Calculated properties

| Formula | System | Method | Remark | Shortest bond from adsorbate Cl to surface Mo [Å] | Shortest hydrogen bond (Cl-H···O, from the adsorbate's H to the acceptor) [Å] | Largest change in Cl-H bond length on adsorption [Å] |
|---|---|---|---|---|---|---|
| HCl on a (2×1)-O overlayer at threefold hollows on Mo(110), θ_O = 1/2 ML | undissociated, 0.89 molecules/nm² | r²SCAN+rVV10 | at best metastable, as a reacted form is lower in r2SCAN+rVV10 | 2.98 | 1.95 | 0.029 |